1. 3C-SiC (space group F-43m), Fe on C's site, charge +2, 2 unpaired electrons, Fe relaxed off the site, like an interstitial beside a vacancy, no free-carrier scattering, 1e20 defects/cm³: HSE06 (partly with r2SCAN force constants) + T-matrix and Boltzmann transport (remark: the same calculation in r2SCAN missed its lab check on dopants that give free carriers; the defect's scattering is probably a little low; leaves out scattering by the defect's spin or reorientation; may not be converged in the phonon mesh; from a small supercell, whose images affect the defect strongly) kL (T = 300 K, boundary scattering length 20 nm) 27.7 W/mK, kL (T = 300 K, boundary scattering length 100 nm) 54.4 W/mK, kL (T = 300 K, boundary scattering length 1000 nm) 84.4 W/mK